{"compound": "Na2CaPbBr6", "space_group": "R3", "method": "hybrid DFT (HSE06)", "calculated band gap Eg [eV]": 4.84}
{"compound": "cubic Na3Sb", "space_group": "Fm-3m", "system": "under uniaxial strain of -0.5% in the [001] direction", "method": "DFT (PBEsol)", "calculated band gap Eg [eV]": 0.51, "experiment": "Na3Sb (hexagonal, Na3As type, P63/mmc): band gap 1.1 eV (n-type)"}
{"compound": "SrNa2GeBr6", "space_group": "R3", "system": "in the Na2SrSnBr6 lattice", "method": "DFT (PBEsol)", "calculated band gap Eg [eV]": 3.53}
{"compound": "Ta2WSnS8", "space_group": "P3m1", "system": "on the lattice of Ta2WSnSe8", "method": "hybrid DFT (HSE06)", "calculated band gap Eg [eV]": 0.00}
{"compound": "Zn4MgSe3Te2", "space_group": "Cm", "method": "HISS+SOC", "calculated band gap Eg [eV]": 2.42}
{"compound": "SrAuIn", "space_group": "P-1", "method": "HISS", "calculated band gap Eg [eV]": 0.00}
{"compound": "LiLaS2", "space_group": "I41/amd", "system": "on the lattice of LiYS2", "method": "B1WC", "calculated band gap Eg [eV]": 2.46}
{"compound": "TlSrFCl2", "space_group": "P21/m", "method": "HISS", "calculated band gap Eg [eV]": 5.56}
{"compound": "VGeO4", "space_group": "I-4", "system": "under uniaxial strain of -2% in the [001] direction", "method": "hybrid DFT (HSE06)", "calculated band gap Eg [eV]": 2.71}
{"compound": "As2Se3", "space_group": "P-3m1", "method": "HSE06+D3", "calculated band gap Eg [eV]": 0.96, "experiment": "As2Se3 (phase not stated): optical gap 1.78 eV (single crystal, 298 K, photon energy where absorption coefficient is 100 cm-1)"}
{"compound": "ScAs3Se4Te2", "space_group": "Cm", "method": "r²SCAN+D3(BJ)", "calculated band gap Eg [eV]": 0.56}
{"compound": "Pd7Zn", "space_group": "Fm-3m", "method": "r²SCAN+SOC", "calculated band gap Eg [eV]": 0.00}